Simulation summary

| Compound | Symmetry | System | Theory | Remark | Electron affinity [eV] |
|---|---|---|---|---|---|
| half-Heusler DyPtSb | - | (311) surface, terminated by a half-occupied layer of Pt, with Dy beneath, from the bulk band edges | HSE06 | 4f levels left out | 2.17 |
| CrN | Immm | (101) surface, ending in N over Cr, from the bulk band edges | r2SCAN | - | 5.54 |